tetragonal AgNb2Ru (space group P4/mmm)
functional: HISS
lowest optical-branch frequency at the BZ center (negative for an imaginary mode): 125.8 cm^-1

RaInO6I (space group P312), on the lattice of RaAlO6I
functional: r²SCAN+D4
lowest optical-branch frequency at the BZ center (negative for an imaginary mode): 46.73 cm^-1
one-third of the trace of the high-frequency dielectric tensor: 3.231
orientationally averaged refractive index in the long-wavelength limit: 1.797
birefringence Δn (n_e − n_o): -0.018

tetragonal ordered CuGa0.5Al0.5Se2 (space group I-4), shear strain of +3.6% between the [110] and [001] directions
functional: GGA-PBEsol
lowest optical-branch frequency at the BZ center (negative for an imaginary mode): 62.18 cm^-1

SnO2 (space group Pnma)
functional: HSE06
lowest optical-branch frequency at the BZ center (negative for an imaginary mode): 90.17 cm^-1

rhombohedral Al2B2CaO7 (space group R32)
functional: r²SCAN
lowest optical-branch frequency at the BZ center (negative for an imaginary mode): 32.01 cm^-1
one-third of the trace of the high-frequency dielectric tensor: 2.397
orientationally averaged refractive index in the long-wavelength limit: 1.548
birefringence Δn (n_e − n_o): -0.069

tetragonal LaPtSn3 (space group I4mm)
functional: r²SCAN
lowest optical-branch frequency at the BZ center (negative for an imaginary mode): 49.75 cm^-1

monoclinic AgScSe3Zn (space group Cm)
functional: MACE-MPA-0 (machine-learned potential)
lowest optical-branch frequency at the BZ center (negative for an imaginary mode): 34.40 cm^-1

cubic CdH6IrNa (space group F-43m), P = 7.5 GPa
functional: GGA-PBEsol
lowest optical-branch frequency at the BZ center (negative for an imaginary mode): 99.75 cm^-1

rhombohedral As6Bi2Sn3 (space group R3m)
functional: SevenNet-l3i5 (machine-learned potential)
lowest optical-branch frequency at the BZ center (negative for an imaginary mode): -34.84 cm^-1

tetragonal AgScSn2 (space group P4/mmm)
functional: PET-OMAD-S (machine-learned potential)
lowest optical-branch frequency at the BZ center (negative for an imaginary mode): 79.79 cm^-1

cubic Cs2F6NaZn (space group Fm-3m), P = 16 GPa
functional: GGA-PBEsol
lowest optical-branch frequency at the BZ center (negative for an imaginary mode): 91.12 cm^-1

rhombohedral BaCdGaPd (space group R3m), uniaxial [0001] strain of +2%, laterally clamped
functional: r²SCAN
lowest optical-branch frequency at the BZ center (negative for an imaginary mode): 59.12 cm^-1